Computed values

crystal  space group  system  theory  average nearest-neighbour interatomic distance [Å]  vertical distance between the film's topmost and bottommost nuclei [Å]  closest atom–atom distance [Å]
ZnGeN2 (zinc germanium dinitride)  No. 160  (11-20) facet, 9.5-Å-thick slab  PBEsol  1.858  8.585  1.763
CuInS2 (copper indium disulfide)  No. 194  (11-20) facet, 9.8-Å-thick slab  PBE  2.254  8.151  2.109
ZrWC2  P-6m2  (11-20) surface, 7.7 Å film  PBEsol  2.124  6.403  2.021
O5 Ta1 V1(010) surface  No. 11  7.5-Å-thick slab  r²SCAN  1.759  6.201  1.592